Simulation summary

zinc-blende Si0.5Ge0.5 [F-43m, #216], missing Ge atom (v_Ge), an ordered alloy, charge -3, spin 1/2, about C2v symmetry, nucleus: Ge with 4 Si at 2.40 to 2.47 Å, 2.47 Å from the atom with the most spin, mean of 4 alike by HSE06 hybrid DFT (remark: a lower, rearranged state exists; the state is in doubt; the isotropic part lacks core polarization) → principal ⁷³Ge hyperfine value (smallest in size) -1.75 MHz, principal ⁷³Ge hyperfine value (middle in size) -2.13 MHz, principal ⁷³Ge hyperfine value (largest in size) -2.98 MHz